Crystal	System	Theory	a_iso(¹⁴N) [MHz]	¹⁴N dipolar HFCC A_dip (A∥ = A_iso + 2A_dip) [MHz]	Quadrupolar coupling constant CQ for nitrogen-14 [MHz]	EFG asymmetry (Vxx − Vyy)/Vzz	Local spin population from Voronoi analysis [electrons]	Ns↑ − Ns↓ in the atom's PAW sphere [electrons]
beta-Si3N4	pair made of a N monovacancy and a C-on-N substitution, charge -1, spin 1/2, on the N site with 3 Si at a mean 1.73 Å and the N site with 3 Si at a mean 1.74 Å, about Cs symmetry, nucleus: N with 3 Si at 1.72 to 1.77 Å, 4.22 Å from the atom with the most spin, mean of 2 alike	HSE06	8.55	1.21	-2.36	0.17	0.025	0.003